Computed values

Q: What does PET-OMAD-S (machine-learned potential) give for HfTiWN3 [P3m1]?
A: The formation energy from the elements is -1.28 eV/atom.

Q: What does DFT-PBEsol give for orthorhombic Fe6Co5Ni [Pmmm, orthorhombic]?
A: The formation energy from the elements is 0.00 eV/atom.